[r2SCAN+rVV10] La12Co5Rh (C2/m): E_f = -0.02 eV/atom
[r2SCAN+U] Li2NpF8 (I4/mmm): E_f = -3.04 eV/atom
[r2SCAN+U] K3Ni(CO3)(PO4) (Pmmn): E_f = -2.13 eV/atom
[r2SCAN+U+rVV10] HgVBr2 (P2/c): E_f = -0.84 eV/atom
[r2SCAN+rVV10] C12H9F6N4P (P21): E_f = -0.59 eV/atom
[r2SCAN+rVV10] UICl2 (Cmcm): E_f = -1.97 eV/atom
[r²SCAN] Sc5Cr2C7 (Cmmm): E_f = -0.51 eV/atom
[r²SCAN] Cs3Sr2F7 (I4/mmm): E_f = -3.53 eV/atom
[r²SCAN] Gd2ZnGa3 (Cm): E_f = -0.67 eV/atom
[r2SCAN+U] Sr2Fe(PO4)3 (C2/c): E_f = -2.51 eV/atom
[r2SCAN+rVV10] K2Y2HfSe6 (C2/m): E_f = -1.91 eV/atom
[r2SCAN+rVV10] Rb2Pb3Cl8 (C2/m): E_f = -1.67 eV/atom
[r2SCAN+U] FrNpBr6 (R-3m): E_f = -1.50 eV/atom
[r²SCAN] Hf2NbCo2 (Immm): E_f = -0.17 eV/atom
[r²SCAN] Ti3Rh3Ge2Si (P-62m): E_f = -0.89 eV/atom
[r2SCAN+rVV10] Sb3Se4 (R-3m): E_f = -0.17 eV/atom
[r²SCAN] CsPtOsO6 (Imma): E_f = -1.11 eV/atom
[r²SCAN] HfTi5Rh6 (Immm): E_f = -0.82 eV/atom
[r²SCAN] Au4In2Si (P21/m): E_f = -0.09 eV/atom
[r²SCAN] Ni3Be2Si2 (R3m): E_f = -0.46 eV/atom
[r²SCAN] MnNiP6 (C2/m): E_f = -0.34 eV/atom
[r²SCAN] W4Al11 (P-1): E_f = -0.14 eV/atom
[r²SCAN] Y2Co2IrB6 (Cmmm): E_f = -0.60 eV/atom
[r²SCAN] CoTi2S4 (Fd-3m): E_f = -1.31 eV/atom